Computed values

* monoclinic zirconia, substitutional Ga on the Zr site next to substitutional Cl on the O site, charge +1, spin 1/2, on the O site with 3 Zr at a mean 2.09 Å, about C1 symmetry, nucleus: Zr with 7 O at 2.05 to 2.30 Å, 2.05 Å from the atom with the most spin: r2SCAN on HSE06 geometries (remark: this charge is never the stable one; the isotropic part is numerically unsure by about 3 MHz; the isotropic part lacks core polarization; in a test radical the isotropic part was over 25% off the all-electron value) isotropic ⁹¹Zr HFCC 12.3 MHz
* HZO (Pc), substitutional Y on the Hf site next to substitutional Sc on the Hf site, polar orthorhombic phase, Hf and Zr in alternate (001) planes, charge -1, spin 1/2, about C1 symmetry, nucleus: Zr with 7 O at 2.04 to 2.24 Å, 2.14 Å from the atom with the most spin: HSE06 hybrid DFT (remark: this charge is never the stable one; the isotropic part is numerically unsure by about 3 MHz; the isotropic part lacks core polarization) isotropic ⁹¹Zr HFCC 7.45 MHz